First-principles data

Ga₃AlN₄ (space group P-43m), -1% equibiaxial strain in (001) / DFT-PBEsol / lowest Γ-point phonon frequency excluding acoustic modes (imaginary reported as negative) 189.0 cm-1 / one-third of the trace of the high-frequency dielectric tensor 5.475 / directionally averaged long-wavelength refractive index 2.340 / extraordinary minus ordinary refractive index 0.006
Ag₂PbTe₃ (space group Cc) / MACE-MPA-0 (machine-learned potential) / lowest Γ-point phonon frequency excluding acoustic modes (imaginary reported as negative) 17.65 cm-1
Ge₂ZrSnO₆ (space group R3m), under an applied pressure of 3 GPa / DFT-PBEsol / lowest Γ-point phonon frequency excluding acoustic modes (imaginary reported as negative) 65.55 cm-1 / one-third of the trace of the high-frequency dielectric tensor 4.991 / directionally averaged long-wavelength refractive index 2.234 / extraordinary minus ordinary refractive index -0.066
TaV3C4 (space group Cmmm) / PET-OMAD-S (machine-learned potential) / lowest Γ-point phonon frequency excluding acoustic modes (imaginary reported as negative) -67.84 cm-1
antiperovskite Sc3AlC (space group Pm-3m) / PET-MAD-S 1.6 (machine-learned potential) / lowest Γ-point phonon frequency excluding acoustic modes (imaginary reported as negative) 202.6 cm-1
NaCrSe₂ (space group R-3m), applied [0001]–[1-100] shear of +3% / DFT-PBEsol / lowest Γ-point phonon frequency excluding acoustic modes (imaginary reported as negative) 111.3 cm-1
HfSnS4 (space group P-3m1), +2.4% biaxial strain in the (0001) plane, other dimensions held / PBE+D3(BJ) / lowest Γ-point phonon frequency excluding acoustic modes (imaginary reported as negative) 23.80 cm-1 / one-third of the trace of the high-frequency dielectric tensor 7.945
LiCdBi (space group F-43m) / vdW-DF-cx / lowest Γ-point phonon frequency excluding acoustic modes (imaginary reported as negative) 112.4 cm-1